r2SCAN+rVV10 shifted to the HSE06 gap run on Ba2SiSe4 in Pnma finished: zero-frequency electronic refractive index = 2.36, high-frequency dielectric constant = 5.59, 589 nm refractive index = 2.49, static electronic birefringence = 0.057, birefringence at 589 nm = 0.078, V-number = 14
r2SCAN shifted to the HSE06 gap run on Hf2Ni2AlSb in I-42d finished: zero-frequency electronic refractive index = 4.45, high-frequency dielectric constant = 19.8, 589 nm refractive index = 4.58, static electronic birefringence = 0.021, birefringence at 589 nm = 0.380, direct optical absorption onset E_onset at 1 μm⁻¹ = 0.81 eV